DFT results

Crystal	Space group	System	Method	Calculated band gap [eV]
BiSb3	R-3m	-	HSE06	0.0
Ga3AlN3Sb	Cm	-1.2% biaxial strain parallel to (001)	PBEsol	0.0
PNO	Cc	+3% biaxial strain in the (001) plane, other dimensions held	HSE12s	6.9
Rb3YBr6	R-3	on the lattice of Rb3ScBr6	LAK	5.0